First-principles data

- Pca2_1 HfO2 (111) slab in vacuum (5 cation layers), top and bottom surfaces each with 2 adsorbed H2O per 45 Å² cell, polar direction c: PBEsol on r²SCAN+rVV10 geometries (remark: not checked against measurements; sensitive to the arrangement of H) vacuum level on the side the polarization points toward minus that on the opposite side -1.47 eV
- Pca2_1 ZrO2 (111) slab in vacuum (2 cation layers), top and bottom surfaces each with 4 adsorbed H2O per 46 Å² cell, polar direction c: HSE06 on r²SCAN+rVV10 geometries (remark: not checked against measurements; some molecules are loosely bound and turn easily; sensitive to the arrangement of H) vacuum level on the side the polarization points toward minus that on the opposite side -0.38 eV, ionization potential change ΔI compared with the bare slab (bulk valence band top to vacuum level, both faces averaged) -1.31 eV
- Pca2_1 Hf0.5Zr0.5O2 (101) slab in vacuum (8 cation layers), polar axis c, Hf and Zr in alternate planes, at -3% biaxial strain, with 1 × (OH⁻ added on the positive face and H⁺ added on the negative face) per 35 Å² cell: r²SCAN+rVV10 (remark: not checked against measurements; sensitive to the arrangement of H) vacuum level on the side the polarization points toward minus that on the opposite side 0.00 eV